First-principles data

When the transition state of the gas-phase oxidative addition Pt(CH3)2(CO) + CH3CH2I → Pt(C2H5)(CH3)2I(CO) (singlet path) is calculated with ωB97X-D3(BJ), the C-I distance (breaking bond) is 2.50 Å, the C-I Mayer bond order (breaking bond) is 0.62, the Pt-C distance (forming bond) is 2.41 Å, the Pt-C Mayer bond order (forming bond) is 0.38, the Pt-I distance (forming bond) is 2.63 Å and the Pt-I Mayer bond order (forming bond) is 0.52.
We ran ωB97X-D3(BJ) on the RhH(CO)₃···CH₃CH₂I precursor complex on the gas-phase oxidative-addition pathway to RhH(C₂H₅)I(CO)₃ (spin multiplicity 1) and found that its C-I distance (bond that the reaction breaks) is 2.13 Å, its C-I Mayer bond order (bond that the reaction breaks) is 1.01, its Rh-C distance (bond that the reaction forms) is 3.72 Å, its Rh-C Mayer bond order (bond that the reaction forms) is 0.00, its Rh-I distance (bond that the reaction forms) is 2.75 Å and its Rh-I Mayer bond order (bond that the reaction forms) is 0.47.